Calculated properties

compound  case  functional  decelerating force on the departing fragment at 15.17 fs [eV/Å]  decelerating force on the departing fragment at 31.23 fs [eV/Å]  decelerating force on the departing fragment at 47.73 fs [eV/Å]  decelerating force on the departing fragment at 64.85 fs [eV/Å]  decelerating force on the departing fragment at 85.85 fs [eV/Å]  decelerating force on the departing fragment at 112.85 fs [eV/Å]
fluorinated monoclinic HfO2(-111), with 18.3 F per nm²  recoil ejection of HfF from the surface, kick along the outward normal to the group HfF as a whole, which has 3 Hf-O and 4 Hf-F bonds to the surface and whose Hf lies 1.78 Å below the highest atom, 1.31 nm² cell at 0 K, one trajectory after a recoil of 13.84 eV, the departing fragment being the kicked atoms with any ligands that hung on them, less any that have broken away  r2SCAN molecular dynamics  4.06  4.11  4.20  4.59  2.37  1.55